DFT results

r²SCAN on r²SCAN+rVV10 geometries run on a free-standing (-111) film of 6 cation layers cut from monoclinic (P21/c) ZrO2, bare, doped with 1 Y for Zr and 1 interstitial H per 44 Å² cell, dopants in the second cation layer (remark: not checked against measurements) finished: dissolution energy of bixbyite Y2O3 and H2O in the host, releasing monoclinic ZrO2 = 0.109 eV per Y, ΔE_vac(doped) − ΔE_vac(undoped) with ΔE_vac taken as dopant-side face minus far face = 0.08 eV
PBEsol ΔSCF on r²SCAN+rVV10 geometries run on clean m-ZrO2(-111), C atom (bonded to H and 2 C; one of 4 alike) of intact adsorbed MgCp2, coverage 0.75 per nm² (remark: not checked against measurements; partly dissociated, with a bond stretched by over 18%) finished: ΔBE(C 1s) vs. C bonded to H, 2 C and Mg in MgCp2(g) = -0.94 eV
r2SCAN run on amorphous Ga-Zn oxide (Ga:Zn = 5:1), Ga atom (bonded to 5 O; 2.59 Å from the defect) at interstitial H (charge +1; as a hydroxyl; nearest metals Ga at 2.3 Å, Ga at 2.5 Å, Zn at 2.6 Å, Ga at 2.6 Å and Zn at 3.1 Å) (remark: not checked against measurements; a learned potential made the glass; without the cell's charged background, about 0.2 eV higher per unit of positive charge; with the core hole its sign may differ) finished: initial-state Ga 1s core-level binding energy shift relative to the Ga average in the defect-free film = -0.16 eV, initial-state chemical shift of the Ga 1s XPS binding energy from the same atom's defect-free value = 0.12 eV
HSE06-D3(BJ)//r²SCAN+rVV10 run on Cl/Si0.5Ge0.5(100)-(2×1) at a coverage of one Cl on each dimer atom, etch step (*Ge)GeCl3 + HCl(g) → *GeH + GeCl4(g) (HCl breaking the last Ge-Ge back bond; once the site has reacted with 2 Cl2), at the Ge that starts bonded to Cl at 2.17, Cl at 2.17, Cl at 2.18 and Ge at 2.57 Å, whose 2.57 Å bond breaks, 1.22 nm² cell (remark: not checked against measurements; includes the strain of a crowded layer; may include the relief of strain in an etched pit; one random arrangement of the alloy) finished: reaction energy ΔEr (free reactants → free products) = -1.37 eV, reaction energy from separated reactants to adsorbed products = -1.75 eV, energy required to desorb the volatile reaction product = 0.38 eV
rev-vdW-DF2 run on the reaction CH2NH2* → CH2* + NH2* on Al-terminated D023-ZrAl3(110) (remark: not checked against measurements) finished: ΔEr (each adsorbed species calculated separately) = -1.22 eV
HSE06 run on wurtzite aluminum nitride in P6_3mc, Al-site Ti next to Al-site Be (Ti(Al)–Be(Al)), charge -1, spin 1/2, about Cs symmetry, nucleus: Be with 4 N at 1.81 to 1.88 Å, part of the defect, 2.86 Å from the atom with the most spin finished: isotropic ⁹Be HFCC a_iso = 0.28 MHz, axial component b of the beryllium-9 hyperfine tensor (A∥ = A_iso + 2b) = -0.44 MHz, quadrupole interaction constant eQV_zz/h for ⁹Be = -0.27 MHz, electric field gradient asymmetry parameter = 0.54, Voronoi atomic spin population ρ = 0.002 electrons
r2SCAN run on monoclinic gallium oxide, vacancy on the O sublattice next to O-site N (V(O)–N(O)), on the O site with 4 Ga neighbours at a mean 2.01 Å and the O site with 3 Ga neighbours at a mean 1.87 Å, net spin 1 μB at charge +2 and 0 μB at charge +1, in a metastable form at charge +1 (remark: the host also self-traps holes; such barriers missed their lab check, and real ones can be far lower) finished: Eb,p (classical, CC diagram, q = +1 before capture) = 0.06 eV, Marcus hole-capture barrier, q = +1 = 0.05 eV
HISS run on oxygen vacancy (V_O) close to the interface between amorphous ZrO2 and amorphous SiO2, 5.6 Å into the amorphous SiO2 from interface 2, at a site bonded to 2 Si (remark: one site in one model; a metastable level in HSE06; includes a wider rearrangement of the stack; the same calculation in HSE06 missed its lab check) finished: thermodynamic transition level ε(+1/0) relative to the valence band maximum of amorphous ZrO2 = 2.71 eV
r²SCAN+rVV10//rev-vdW-DF2 run on the reaction Ti(CH3CH(CH3)O)4* → Ti(CH3CH(CH3)O)3(CH3C(CH3)O)* + H* on Si-terminated C54-TiSi2(111) precovered with 2.8 CH3CH(CH3)O per nm², 1.82 nm² cell (remark: the same calculation in rev-vdW-DF2 missed its lab check on clean surfaces' barriers; the surface itself rearranges; the search may have missed a lower arrangement of the layer) finished: transition-state energy relative to the adsorbed reactant = 1.79 eV, energy of the activated complex relative to the reactant in the gas phase = 0.74 eV
r²SCAN on r²SCAN+rVV10 geometries run on free-standing (011) slab of polar orthorhombic (Pca21) Hf0.5Zr0.5O2 with 8 cation layers, polar axis c, Hf and Zr in alternate planes, with 1 H2O taken up on each face per 37 Å² cell (remark: the same calculation in r2SCAN+rVV10 missed its lab check; includes the effect of the field from its faces' net charge; the bare film is only metastable; it may have no barrier to the lower form; only metastable) finished: adsorption energy per H2O relative to the bare film (negative if favorable) = -1.926 eV
r²SCAN+rVV10 on rev-vdW-DF2 geometries run on bare ZnO(10-10) in the wurtzite structure, ordered monolayer of the phosphonic acid C11H26NO3P (R-PO(OH)2 → RPO3H* + H*, R = 11-aminoundecyl, H* on a surface anion), 3.98 molecules per nm², 2 per cell (remark: this kind of calculation missed its lab check; such changes were mostly too negative; a proton has passed between the heads, so the equation gives their average form) finished: WF shift vs. uncoated substrate (flat-band vacuum-level step) = -0.77 eV
PBEsol ΔSCF on r²SCAN+rVV10 geometries run on α-cristobalite SiO2(101) with 4.9 single silanols per nm², C atom (in C3MnO3; bonded to O and Mn; one of 3 alike) of the adsorbed product of the step O-H* + Mn(MeCp)(CO)3 → O-Mn(CO)3* + MeCpH, coverage 0.61 per nm² (remark: its lab check passed, but had no case like this; the product may have lower forms; less sure, as electrons probably drifted into a level that the hole pulls down) finished: binding energy Eb of the carbon 1s level with respect to the vacuum level of the surface without adsorbates (calibrated to one measured line) = 292.67 eV